Simulation summary

Q: What does r²SCAN+D3(BJ) give for Na₂H₁₆SO₁₂ (P1̄, No. 2) (+2.25% biaxial strain parallel to (001))?
A: The strain energy Es is 1.246 meV atom⁻¹ and the half-trace of the in-plane stress tensor (compression negative) is 1.000 GPa.

Task: estimate the PET-OMat-S (machine-learned potential) result for SnGe3Si10 (R3m) (-2% biaxial strain in the (0001) plane).
Answer: strain energy Es 9.623 meV atom⁻¹ and half-trace of the in-plane stress tensor (compression negative) -3.583 GPa

Q: What does PET-OMat-S (machine-learned potential) give for CaBaGeS₄ (P2₁/m, No. 11) (uniaxial strain ∥ [100]: -3%)?
A: The strain energy Es is 3.559 meV atom⁻¹ and the longitudinal stress in uniaxial tension (+) or compression (−) is -1.409 GPa.

Task: estimate the r2SCAN meta-GGA result for Ga3AlPAs3 (Pmm2) (+3% uniaxial strain along [100], other dimensions held).
Answer: strain energy Es 8.639 meV atom⁻¹ and longitudinal stress in uniaxial tension (+) or compression (−) 4.155 GPa